DFT results

PdSb3 in Im-3, #204 was studied in r2SCAN+rVV10, where its Im ε_inter at ħω = 0.5 eV equals 66, its Im ε_inter at ħω = 0.75 eV equals 27, its Im ε_inter at ħω = 1 eV equals 21, its Im ε_inter at ħω = 1.25 eV equals 28, its Im ε_inter at ħω = 1.5 eV equals 28 and its Im ε_inter at ħω = 2 eV equals 27.

Within r2SCAN, MgZrRh2 in P4/mmm, #123 is found to have an Im ε_inter at ħω = 0.5 eV of 55, an Im ε_inter at ħω = 0.75 eV of 48, an Im ε_inter at ħω = 1 eV of 42, an Im ε_inter at ħω = 1.25 eV of 37, an Im ε_inter at ħω = 1.5 eV of 29 and an Im ε_inter at ħω = 2 eV of 16.

Y4Rh2In5 in P2/m, #10 was studied in r2SCAN, where its Im ε_inter at ħω = 3 eV equals 12 and its Im ε_inter at ħω = 5 eV equals 7.3.

Mg2ZnInGa in P21/m was studied in r2SCAN, where its Im ε_inter at ħω = 0.5 eV equals 76, its Im ε_inter at ħω = 0.75 eV equals 64, its Im ε_inter at ħω = 1 eV equals 68, its Im ε_inter at ħω = 1.25 eV equals 56, its Im ε_inter at ħω = 1.5 eV equals 45 and its Im ε_inter at ħω = 2 eV equals 29.

Mg4TaPt5 in P4/mmm, #123 was studied in r2SCAN, where its Im ε_inter at ħω = 3 eV equals 12 and its Im ε_inter at ħω = 5 eV equals 6.6.

Within r2SCAN, Y4MgRu2Cu in R-3m, #166 is found to have an Im ε_inter at ħω = 0.5 eV of 41, an Im ε_inter at ħω = 0.75 eV of 36, an Im ε_inter at ħω = 1 eV of 26, an Im ε_inter at ħω = 1.25 eV of 21, an Im ε_inter at ħω = 1.5 eV of 19 and an Im ε_inter at ħω = 2 eV of 15.

Within r2SCAN, NbCrB2 in Amm2 is found to have an Im ε_inter at ħω = 0.5 eV of 46, an Im ε_inter at ħω = 0.75 eV of 43, an Im ε_inter at ħω = 1 eV of 36, an Im ε_inter at ħω = 1.25 eV of 25, an Im ε_inter at ħω = 1.5 eV of 19 and an Im ε_inter at ħω = 2 eV of 21.

Within r2SCAN, CaNi4Sn2 in I4/mcm, #140 is found to have an Im ε_inter at ħω = 3 eV of 11 and an Im ε_inter at ħω = 5 eV of 8.0.

Within r2SCAN, Ca3Cu3Ge in C2/m, #12 is found to have an Im ε_inter at ħω = 0.5 eV of 72, an Im ε_inter at ħω = 0.75 eV of 41, an Im ε_inter at ħω = 1 eV of 30, an Im ε_inter at ħω = 1.25 eV of 21, an Im ε_inter at ħω = 1.5 eV of 16 and an Im ε_inter at ħω = 2 eV of 12.

Within r2SCAN, Sc3ZnAl2 in P4/mmm, #123 is found to have an Im ε_inter at ħω = 3 eV of 13 and an Im ε_inter at ħω = 5 eV of 6.4.

Within r2SCAN, Rh2AgSn2 in P4/mbm, #127 is found to have an Im ε_inter at ħω = 0.5 eV of 34, an Im ε_inter at ħω = 0.75 eV of 22, an Im ε_inter at ħω = 1 eV of 20, an Im ε_inter at ħω = 1.25 eV of 13, an Im ε_inter at ħω = 1.5 eV of 18 and an Im ε_inter at ħω = 2 eV of 16.

Within r2SCAN, Nb6IrPt in Pm-3, #200 is found to have an Im ε_inter at ħω = 3 eV of 18 and an Im ε_inter at ħω = 5 eV of 12.

Sc3Ni3Zn8 in Immm was studied in r2SCAN, where its Im ε_inter at ħω = 3 eV equals 9.4 and its Im ε_inter at ħω = 5 eV equals 7.7.

HfTi5Fe6 in Cmmm, #65 was studied in r2SCAN, where its Im ε_inter at ħω = 3 eV equals 33 and its Im ε_inter at ħω = 5 eV equals 12.

Zr2IrZn16 in R3m, #160 was studied in r2SCAN, where its Im ε_inter at ħω = 0.5 eV equals 104, its Im ε_inter at ħω = 0.75 eV equals 65, its Im ε_inter at ħω = 1 eV equals 44, its Im ε_inter at ħω = 1.25 eV equals 33, its Im ε_inter at ħω = 1.5 eV equals 24 and its Im ε_inter at ħω = 2 eV equals 21.

Within r2SCAN, PtAlGe in F-43m, #216 is found to have an Im ε_inter at ħω = 0.5 eV of 4.2, an Im ε_inter at ħω = 0.75 eV of 19, an Im ε_inter at ħω = 1 eV of 19, an Im ε_inter at ħω = 1.25 eV of 13, an Im ε_inter at ħω = 1.5 eV of 11 and an Im ε_inter at ħω = 2 eV of 7.1.

beta-yttrium trialuminide was studied in r2SCAN, where its Im ε_inter at ħω = 3 eV equals 19 and its Im ε_inter at ħω = 5 eV equals 7.6.

Within r2SCAN, LiBaTl4 in Cmcm, #63 is found to have an Im ε_inter at ħω = 0.5 eV of 108, an Im ε_inter at ħω = 0.75 eV of 76, an Im ε_inter at ħω = 1 eV of 52, an Im ε_inter at ħω = 1.25 eV of 33, an Im ε_inter at ħω = 1.5 eV of 26 and an Im ε_inter at ħω = 2 eV of 14.

Within r2SCAN, Co2AuZn3 in Cmmm, #65 is found to have an Im ε_inter at ħω = 3 eV of 14 and an Im ε_inter at ħω = 5 eV of 8.1.

Within r2SCAN, CaGa2Ge2 in P-3m1, #164 is found to have an Im ε_inter at ħω = 3 eV of 29 and an Im ε_inter at ħω = 5 eV of 9.1.

Within r2SCAN, Mg3Pd12Al in P4/mmm, #123 is found to have an Im ε_inter at ħω = 3 eV of 11 and an Im ε_inter at ħω = 5 eV of 4.6.

CaYNi2 in R3m, #160 was studied in r2SCAN+rVV10, where its Im ε_inter at ħω = 3 eV equals 8.2 and its Im ε_inter at ħω = 5 eV equals 3.5.

Within r2SCAN, Zr8Sn2Sb in C2/m, #12 is found to have an Im ε_inter at ħω = 0.5 eV of 75, an Im ε_inter at ħω = 0.75 eV of 46, an Im ε_inter at ħω = 1 eV of 33, an Im ε_inter at ħω = 1.25 eV of 31, an Im ε_inter at ħω = 1.5 eV of 30 and an Im ε_inter at ħω = 2 eV of 22.

Within r2SCAN, MgPt4Ga2Al in R-3m is found to have an Im ε_inter at ħω = 3 eV of 9.1 and an Im ε_inter at ħω = 5 eV of 5.8.